crystal	case	method	remark	S–T gap E_triplet − E_singlet (without ZPVE) [eV]
gaseous RhI4⁻	singlet, anion of: rhodium tetraiodide	PBE0-D3(BJ)//ωB97X-D3(BJ)	a ground state's spin is unsure	-0.09
gaseous IrH2F2⁻	singlet, anion of: difluorodihydridoiridium	B2GP-PLYP-D3(BJ)//ωB97X-D3(BJ)	-	0.49
gaseous MoO2(NMe2)⁻	singlet, anion of: (dimethylamido)dioxomolybdenum	r2SCAN-D4//ωB97X-D3(BJ)	-	0.26
gaseous MoCp(CO)3⁺	singlet, cation of: tricarbonyl(cyclopentadienyl)molybdenum	ωB97M-V//ωB97X-D3(BJ)	-	0.15